{"compound": "NiGe2 (nickel digermanide)", "space_group": "Cmce", "method": "DFT (r2SCAN)", "remark": "+0.17 eV and +0.41 eV on other faces", "adsorption energy of O by r2SCAN [eV]": 0.19}
{"compound": "Y7In3N2", "space_group": "Cmmm", "system": "(1 0 1) surface plane, slab: large", "method": "DFT (r2SCAN)", "adsorption energy of O by r2SCAN [eV]": -3.76}
{"compound": "DyScSb", "space_group": "P4/nmm", "system": "(0 0 1) surface plane", "method": "DFT (r2SCAN)", "adsorption energy of O by r2SCAN [eV]": -1.822}
{"compound": "La2Rh2Au", "space_group": "Cmmm", "method": "DFT (r2SCAN)", "adsorption energy of O by r2SCAN [eV]": -1.265, "adsorption energy of OOH by r2SCAN [eV]": 2.06, "adsorption energy of O less that of OOH by r2SCAN [eV]": -3.32}
{"compound": "YMoC2", "space_group": "Pnma", "system": "(010) surface, slab: large", "method": "DFT (r2SCAN)", "adsorption energy of O by r2SCAN [eV]": -1.82}
{"compound": "MnFe2Co3", "space_group": "P4/mmm", "system": "(001) surface", "method": "DFT (r2SCAN)", "adsorption energy of O by r2SCAN [eV]": -1.33, "adsorption energy of N by r2SCAN [eV]": -1.39, "adsorption energy of N less that of O by r2SCAN [eV]": -0.057}
{"compound": "ordered AgTe0.5Se0.5", "space_group": "Cm", "system": "(0 1 0) surface plane", "method": "DFT (r2SCAN)", "adsorption energy of O by r2SCAN [eV]": 1.884, "adsorption energy of OOH by r2SCAN [eV]": 4.65, "adsorption energy of O less that of OOH by r2SCAN [eV]": -2.76}
{"compound": "YNiGa3", "space_group": "Pnma", "system": "(2 1 2) surface plane", "method": "DFT (r2SCAN)", "adsorption energy of O by r2SCAN [eV]": -2.21, "adsorption energy of C by r2SCAN [eV]": 1.89, "adsorption energy of C less that of O by r2SCAN [eV]": 4.10}
{"compound": "Mo5B6", "space_group": "Cmmm", "system": "(1 3 1) surface plane", "method": "DFT (r2SCAN)", "adsorption energy of O by r2SCAN [eV]": -1.03, "adsorption energy of N by r2SCAN [eV]": -1.15, "adsorption energy of N less that of O by r2SCAN [eV]": -0.118}
{"compound": "D03 triiron silicide", "system": "(1 1 0) surface plane", "method": "DFT (r2SCAN)", "adsorption energy of O by r2SCAN [eV]": -0.98, "adsorption energy of N by r2SCAN [eV]": -0.94, "adsorption energy of N less that of O by r2SCAN [eV]": 0.036}
{"compound": "Mn3Co4Si", "space_group": "I4/mmm", "system": "(1 0 0) surface plane", "method": "DFT (r2SCAN)", "adsorption energy of O by r2SCAN [eV]": -1.16}
{"compound": "SrB6 (strontium boride)", "space_group": "Pm-3m", "system": "(1 1 1) surface plane", "method": "DFT (r2SCAN)", "adsorption energy of O by r2SCAN [eV]": -1.581}
{"compound": "Fe5Ni2", "space_group": "I4/mmm", "system": "(0 0 1) surface plane", "method": "DFT (r2SCAN)", "adsorption energy of O by r2SCAN [eV]": -0.09, "adsorption energy of C by r2SCAN [eV]": 1.91, "adsorption energy of C less that of O by r2SCAN [eV]": 2.00}
{"compound": "La3Al", "space_group": "Pm-3m", "system": "(1 1 1) surface plane, slab: large", "method": "DFT (r2SCAN)", "adsorption energy of O by r2SCAN [eV]": -3.163}
{"compound": "Nb3W2Mo4", "space_group": "I4/mmm", "system": "slab: large", "method": "DFT (r2SCAN)", "adsorption energy of O by r2SCAN [eV]": -2.28}
{"compound": "Zr2TiC3", "space_group": "P-3m1", "system": "(10-12) surface", "method": "DFT (r2SCAN)", "adsorption energy of O by r2SCAN [eV]": -0.48}